First-principles data

A free-standing 2D crystal of Hf$_2$ZrTiN$_4$Br$_4$ (+0.75% in-plane biaxial strain) was studied in DFT (r2SCAN) (remark: doubtful), where its E$_{vac}$ − E$_{CBM}$ equals 5.02 eV.